Task: estimate the r2SCAN+rVV10 result for wz-Zn0.67Mg0.33O with 6.25% of the O sites vacant and no compensating defects (0 GPa, Zn32Mg16O45 quasirandom supercell, single configuration, one polar domain).
Answer: clamped-ion contribution to the piezoelectric constant e33 -0.48 C/m², internal-strain contribution to the piezoelectric constant e33 1.85 C/m² and clamped-ion elastic modulus C33 287 GPa

Task: estimate the HSE06 (partly with r2SCAN force constants) + T-matrix and Boltzmann transport result for N on O's site in MgO (Fm-3m) (charge -1, no free-carrier scattering, 1e20 defects/cm³) (remark: the same calculation in r2SCAN missed its lab check on dopants that give free carriers; the defect's scattering is probably a little low).
Answer: κ_lat at 300 K with boundary scattering (L = 20 nm) 18.7 W m⁻¹ K⁻¹, κ_lat at 300 K with boundary scattering (L = 100 nm) 31.0 W m⁻¹ K⁻¹ and κ_lat at 300 K with boundary scattering (L = 1000 nm) 42.8 W m⁻¹ K⁻¹

Task: estimate the rev-vdW-DF2//r2SCAN+rVV10 result for Sn(NMe2)4 adsorbed on Si(100)-(2×1), with one H on each dimer atom (coverage 0.85 per nm², reacted: split into SnC6H18N3 (on Si) and C2H6N (on Si), 1 Sn-N bond opened) (remark: not checked against measurements; other products may be lower).
Answer: reactive chemisorption energy, gas-phase reference (negative = exothermic) -1.17 eV

Task: estimate the optB86b-vdW on r2SCAN geometries result for Si replacing N in Ti2CN (I41/amd, No. 141) (atomically ordered alloy) (remark: not checked against measurements).
Answer: solution energy of Si relative to bulk Si and N2 6.12 eV

Q: What does r2SCAN on HSE06 geometries give for an interstitial H atom in gallium nitride (GaN) (charge 0, spin 1/2, about C3v symmetry, nucleus: Ga with 4 N at 1.95 to 1.98 Å and 1 H at 2.05 Å, 2.05 Å from the atom with the most spin, mean of 3 alike) (remark: this charge is never the stable one; the isotropic part lacks core polarization; in a test radical the isotropic part was over 25% off the all-electron value)?
A: The isotropic hyperfine parameter a(⁶⁹Ga) is -82.9 MHz and the anisotropic part (A∥ − a_iso)/2 of the ⁶⁹Ga hyperfine interaction is 3.31 MHz.

Q: What does r2SCAN+rVV10//rev-vdW-DF2 give for the reaction Ru(dmbd)(CO)3* + O* → Ru(CH3C(CH2)C(CH2)CH2)(CO)3* + OH* on Ru(10-15) (dmbd: 2,3-dimethylbutadiene) (remark: this method puts whole depositions too far uphill)?
A: The ΔrE for separately adsorbed species is -0.67 eV.

Q: What does DFT-r2SCAN give for the (111) lamella of four hexagonal-stacked layers in iridium (Ir) (Fm-3m, No. 225) (two-interface total) (remark: not checked against measurements)?
A: The planar fault energy is 937 mJ/m² and the unrelaxed fault energy is 942 mJ/m².

Task: estimate the optB88-vdW//rev-vdW-DF2 result for Si-terminated C49-TiSi2(021) (unit cell with a < c < b) with an adsorbed layer of SiH3 (periodic surface cell of 1.36 square nanometres) (remark: not checked against measurements).
Answer: E_f per adsorbate at 0.7 nm⁻² (average, referenced to SiH4(g) and H2(g)) -0.90 eV, E_f per adsorbate at 3.7 nm⁻² (average, referenced to SiH4(g) and H2(g)) -0.68 eV, E_f per adsorbate at 5.2 nm⁻² (average, referenced to SiH4(g) and H2(g)) -0.62 eV, E_f per adsorbate at 8.8 nm⁻² (average, referenced to SiH4(g) and H2(g)) -0.16 eV and E_f per adsorbate at 9.6 nm⁻² (average, referenced to SiH4(g) and H2(g)) -0.02 eV

Q: What does DFT-r2SCAN give for Sn on In's site with added H near the interface of amorphous Al2O3 on amorphous In3GaZn2O8 (6.6 Å into the amorphous In3GaZn2O8 from interface 1) (remark: one site in one model; not checked against measurements)?
A: The binding energy relative to interstitial H 5.3 Å into amorphous In3GaZn2O8, bound positive, Fermi level at the amorphous In3GaZn2O8 valence band edge is -0.62 eV, the energy to release H to an interstitial site 5.3 Å into amorphous In3GaZn2O8, Fermi level at mid-gap of amorphous In3GaZn2O8 is -0.62 eV and the binding energy relative to interstitial H 5.3 Å into amorphous In3GaZn2O8, bound positive, Fermi level at the amorphous In3GaZn2O8 conduction band edge is -0.62 eV.

Q: What does RPBE//rev-vdW-DF2 give for the elementary step CH3F* → CH3* + F* on the N-terminated (10-11) surface of ε-phase TaN (remark: a structure isn't fully relaxed)?
A: The forward activation barrier from the adsorbed reactant is 0.32 eV and the transition-state energy relative to the gas-phase reactant is 0.02 eV.

Task: estimate the scalar-relativistic r2SCAN result for an isolated pair of neutral Na and K atoms (lowest electronic state found, spin-unrestricted).
Answer: expectation value of S² at a separation of 0.125 Å 0.00, expectation value of S² at a separation of 0.15 Å 0.00, expectation value of S² at a separation of 0.2 Å 0.00, expectation value of S² at a separation of 0.25 Å 0.00, expectation value of S² at a separation of 0.3 Å 0.00 and expectation value of S² at a separation of 0.35 Å 2.00

Q: What does r2SCAN+rVV10 give for a gain peak (mostly the antisymmetric stretch of H bonded to two Si) in the infrared difference spectrum (after less before, reacting groups only, field normal to the surface, 20 cm-1 line width) of the step H* + H* → H2(g) (with both atoms from the first of two neighbouring top atoms that aren't dimerised (SiH-H and SiH-H); each site atom also has an outer H) on H-covered Ge(001)-2×1, with its top layer of Si (slab model with a cell area of 2.6 nm²) (remark: the product may have lower forms)?
A: The harmonic frequency ω is 1618 cm⁻¹.

Task: estimate the DFT-r2SCAN result for substitutional Be on the In site at the In-core 30° Shockley partial in indium phosphide (InP) (F-43m, No. 216) (Burgers vector 1/6⟨112⟩, line along ⟨110⟩, glide plane (111), core structure: glide set, with its core atoms paired along the line, one defect per 16.7 Å of line) (remark: this method missed its lab check in Si; includes the potential of a charged line, which depends on the cell).
Answer: E_bind to the dislocation, positive when bound, EF at 65% of Eg from the valence band maximum, q_core = +1 and q_bulk = -1 0.73 eV and defect–dislocation interaction energy at defect charge q = -1, with attraction counted as positive 0.01 eV

Task: estimate the HSE06 on r2SCAN geometries result for an O atom (bonded to 4 In; 3.41 Å from the defect) at an O vacancy (charge 0; the missing O was bonded to 2 In and 1 Ga; nearest metals In at 1.5 Å, In at 1.8 Å, Ga at 1.9 Å, Ga at 3.5 Å and In at 3.6 Å) in amorphous ternary oxide containing indium and gallium in a mole ratio of 2 to 1 (remark: such values missed their lab check; a learned potential made the glass).
Answer: C_Q(¹⁷O) 2.48 MHz

Q: What does DFT-r2SCAN give for a suspended (010)-oriented film, 0.67 nm in thickness, of nickel monosilicide (NiSi) (Pnma, No. 62) (4-atomic-layer slab, ordered H adsorption on the top side at a coverage of 3.5 × 10¹⁴ atoms/cm²)?
A: The relaxed interlayer distance between layers 1 and 2 from the top is 1.524 Å, the relaxed interlayer distance between layers 2 and 3 from the top is 1.662 Å and the relaxed interlayer distance between layers 3 and 4 from the top is 1.574 Å.

Q: What does r2SCAN+rVV10 give for Ru(EtCp)2 adsorbed on chlorinated monoclinic HfO2(-111), with 2.3 terminal Cl and 6.9 bridging Cl per nm² (adsorbed as the whole molecule, 0.76 per square nanometre)?
A: The deformation energy of the surface is 0.01 eV, the molecular deformation energy on adsorption is 0.01 eV, the ΔE_int of the deformed adsorbate and slab is -0.68 eV and the nonlocal dispersion contribution to the adsorption energy is -0.55 eV.

Q: What does optB88-vdW//r2SCAN+rVV10 give for bis(acetylacetonato)dicarbonylruthenium adsorbed on a full inhibitor layer of (dimethylamino)trimethylsilane (bound by SiMe3(NMe2) + H* → SiC3H9* + C2H7N; 2.8 per nm²), less one molecule per cell, on amorphous SiO2 with 4.1 OH/nm² (1.45 nm² periodic slab model) (remark: not checked against measurements; crowded by its periodic images; one patch of a glass that a learned potential made; the slab has a lower form)?
A: The molecular adsorption energy (negative if bound) is -1.00 eV.

Q: What does rev-vdW-DF2 give for MeOH adsorbed on bare TiN(111), ending in Ti (adsorbed as the whole molecule, 1.08 per square nanometre) (remark: the same calculation in r2SCAN+rVV10 missed its lab check; at best metastable, as a reacted form is lower in r2SCAN+rVV10)?
A: The ΔE_ads (negative means binding) is -1.04 eV.

Task: estimate the transition-state theory on HSE06-D3(BJ)//r2SCAN+rVV10 result for the reaction OH* + AcOH → OAc* + H2O (AcOH = acetic acid) on amorphous Ta2O5 with 4.7 OH per nm² (1.27 nm² cell, gas at 10 Pa) (remark: r2SCAN+rVV10 missed its lab check on sticking probabilities; an approximate top, which may be no true saddle; an upper limit; one patch of a glass that a learned potential made; the slab has a lower form; with estimated vibrations).
Answer: log10(r_net / s⁻¹) per site at 150 °C, competing reactions neglected 2.9, log10(r_net / s⁻¹) per site at 250 °C, competing reactions neglected 4.4, log10(r_net / s⁻¹) per site at 350 °C, competing reactions neglected 4.4 and log10(r_net / s⁻¹) per site at 450 °C, competing reactions neglected 4.3

Q: What does ωB97X-D3(BJ) give for gaseous Mo(NtBu)(NMe2) (name: (tert-butylimido)(dimethylamido)molybdenum)?
A: The zero-point energy is 5.677 eV.

Q: What does DFT-r2SCAN give for zirconium diboride (ZrB2) (P6/mmm, No. 191) (AlB2 prototype, fully relaxed shear in the (0001)[2-1-10] slip system)?
A: The strain normal to the shear plane at 21% shear strain is 5.6 %.

Q: What does PBE0-D3(BJ)/SMD//B3LYP-D4 give for NH3-assisted hydrolysis of the Si–N bond in the silicon nitride cluster model Si(NH2)3-NH2 in aqueous solution (with 3 extra explicit water molecules and 1 M etchant, via an associative route) (remark: this method missed its lab check; in ωB97M-V/SMD it lies below a neighboring minimum, so is no barrier from that side)?
A: The ΔG at 25 °C from the separated reactants to the first transition state (Si–O bond formation with hydrogen transfer) is 55.4 kJ mol⁻¹ and the relative Gibbs energy of TS2 (hydrogen transfer, 25 °C, separated reactants as zero) is 53.3 kJ mol⁻¹.

Q: What does rev-vdW-DF2 give for CCHCC adspecies on the Si-terminated (011) surface of PtSi (cell axes b < a < c) (remark: this method missed its lab check)?
A: The E_f (vs. CH4(g), H2(g)) is 7.10 eV.

Task: estimate the r2SCAN+rVV10 result for Na/1H-MoSe2 free-standing monolayer with a four-Se vacancy cluster made of two adjacent empty columns (one Na atom) (where the atom settles on the sheet) (remark: this method missed its lab check).
Answer: absolute out-of-plane displacement from the sheet mid-plane 3.03 Å